Simulation summary

According to harmonic transition-state theory on optB88-vdW//rev-vdW-DF2, the reaction HfCpN* → Hf(Cp)* + N* on Hf/N-terminated HfN(100) (remark: the same calculation in rev-vdW-DF2 missed its lab check on barriers) has a 200 °C forward rate constant, log10(k/s⁻¹) of -16.1, a 300 °C forward rate constant, log10(k/s⁻¹) of -11.1, a 400 °C forward rate constant, log10(k/s⁻¹) of -7.5 and a 300 °C reverse rate constant per site at unit coverages, log10(k/s⁻¹) of 10.5. According to harmonic transition-state theory on r2SCAN+rVV10//rev-vdW-DF2, the reaction Ir(C2H4)2(acac)* → Ir(CH3C(O)CHC(CH2)O)(C2H4)2* + H* on Ir(100) (acac: acetylacetonate) (remark: the same calculation in rev-vdW-DF2 missed its lab check on barriers; it probably has a faster way to split) has a 200 °C forward rate constant, log10(k/s⁻¹) of 9.0, a 300 °C forward rate constant, log10(k/s⁻¹) of 9.7, a 400 °C forward rate constant, log10(k/s⁻¹) of 10.2 and a log₁₀ of the surface reaction probability per collision from the gas phase at 300 °C of 0.0. At the harmonic transition-state theory on optB88-vdW//rev-vdW-DF2 level, the surface reaction BH$_{2}$N(C(CH$_{3}$)(NCH$_{3}$))(CH$_{3}$)(ads) → Me-amd(ads) + BH$_{2}$(ads) on Ru(0001) (Me-amd: N,N'-dimethylacetamidinate) (remark: the same calculation in rev-vdW-DF2 missed its lab check on barriers; a lower, chelated state may have been missed) shows a 200 °C forward rate constant, log10(k/s⁻¹) of 5.1, a 300 °C forward rate constant, log10(k/s⁻¹) of 6.7 and a 400 °C forward rate constant, log10(k/s⁻¹) of 7.8. At the harmonic transition-state theory on r2SCAN+rVV10//rev-vdW-DF2 level, the loss of one F atom from adsorbed Al(CH$_{3}$)$_{2}$F to the Pt(111) surface, leaving Al(CH$_{3}$)$_{2}$* and F* (remark: the same calculation in rev-vdW-DF2 missed its lab check on barriers; a bond is so stretched that an adsorbate may be little more than its pieces; the barrier may be far too high, as the path may not begin at the reactant's lowest pose; a reactant or product has no intact minimum) shows a 200 °C forward rate constant, log10(k/s⁻¹) of -5.7, a 300 °C forward rate constant, log10(k/s⁻¹) of -2.4 and a 400 °C forward rate constant, log10(k/s⁻¹) of -0.1.